DFT results

At the r2SCAN level, SmErO3 [Pnma] (remark: 4f levels left out) shows a calculated E_gap of 5.38 eV.
At the r2SCAN level, Sc5MgIn3 [P63/mcm] shows a density ρ of 4.81 g/cm^3, a formation energy with respect to competing phases of -14 meV atom⁻¹, an atomization energy per atom of 3.69 eV atom⁻¹ and a N(E_F) of 0.49 per eV per atom.
According to the study of a defect in HSE06 (with r²SCAN's lattice and size correction), neodymium-site hafnium (HfNd) in monazite-type neodymium orthoarsenate (remark: 4f levels left out) has a donor level below the CBM (HSE06) of 2.13 eV, an acceptor transition level of the defect above the valence band maximum (HSE06) of 4.17 eV and a min(E_T − E_V, E_C − E_T) for the deepest defect level in HSE06 of 2.13 eV.
At the r²SCAN+rVV10 level, RbCuO [I4/mmm] shows a position of the hole polaron level relative to the valence band edge of 0.56 eV and a self-trapped hole (STH) binding energy of 0.229 eV.